## triclinic Sn3Ti2Se10 [P-1]
r2SCAN+D3(BJ) results
density of states N(E) averaged over approximately E_F ± 0.4 eV: 0.247 states/eV per atom

## PtPdAgGa [P4mm], neutral Ag-on-Pt antisite, 32-atom cell, from the pure elements
PET-OMAD-S (machine-learned potential) results
defect formation energy: 0.84 eV

## orthorhombic Sc2S3(001) [Fddd], 5.5 Å slab
HSE06 hybrid DFT results
nearest-neighbor distance averaged over all atoms: 2.473 Å
height difference between the highest and lowest nuclei in the film: 3.608 Å
minimum nearest-neighbour distance: 2.432 Å

## orthorhombic IrGe(100) [Pnma], 8.3 Å slab
HSE06 hybrid DFT results
remark: doubtful: it includes the strain energy of another functional's geometry
surface energy σ: 2.36 J m⁻²

## trigonal Ga6PAs5 [P31m], neutral gallium-site vacancy (site 3 of 3), 36-site supercell
TASK results
remark: doubtful
cell spin magnetic moment: 0.242 μ_B
maximum local spin moment: 0.049 μ_B

## orthorhombic ReW2O9 [Cmmm], niobium incorporated on the tungsten sublattice, substituted fraction x = 1/4
r2SCAN meta-GGA results
cell length a: 7.432 Å
unit-cell parameter b: 12.74 Å
c-axis length: 3.839 Å
average bond length at the dopant site (6 nearest neighbors): 1.979 Å
per-atom volume change ΔV/V_0: 1.488 %

## trigonal ZrHf3S5Se3 [P3m1], neutral sulfur-on-selenium antisite defect (site 3 of 3), relative to the pure elements, supercell of 36 atoms
DFT (PBEsol) results
remark: doubtful: it includes the strain energy of another functional's geometry
defect formation energy: -0.47 eV

## hexagonal Pd3Sc3Mg2 [P63/mcm], neutral palladium-on-magnesium antisite defect, relative to the pure elements, supercell of 32 atoms
r2SCAN+SOC results
remark: doubtful: it includes the strain energy of another functional's geometry
defect formation energy: -0.49 eV

## trigonal VNbSnS6 [P3m1]
r2SCAN+rVV10 results
density of states N(E) averaged over approximately E_F ± 0.4 eV: 0.411 states/eV per atom
spin polarisation in the vicinity of the Fermi level: 52.52 %
maximum local spin moment: 1.302 μ_B

## orthorhombic Sn5In3 [Pmmm], neutral tin-site vacancy (site 2 of 4), 32-site supercell
r2SCAN meta-GGA results
average outward relaxation of the first-neighbor shell around the defect: -0.142 Å
maximum host-atom displacement: 0.373 Å

## rhombohedral Ga3InTe2Se2 [R3m]
r2SCAN+D3(BJ) results
cell length a: 3.978 Å
c-axis length: 50.02 Å

## tetragonal Zn4Y3Sr [P4/mmm], neutral yttrium-site vacancy (site 3 of 3), 32-site supercell
r2SCAN+rVV10 results
density of states N(E) averaged over approximately E_F ± 0.4 eV: 0.631 states/eV per atom